crystal, system, theory, remark, thermodynamic charge-state transition energy (0/-1) from the valence band top of Al0.25Ga0.75N [eV]
substitutional Ga on the Si site near the interface of Si3N4 on the polar faces of Al0.25Ga0.75N, "5.6 Å into the amorphous Si3N4 from interface 1, the metal face, (0001), of Al0.25Ga0.75N against Si3N4, at a site bonded to 4 N", DFT (r2SCAN), one site in one model; the same calculation in HSE06 missed its lab check, 1.13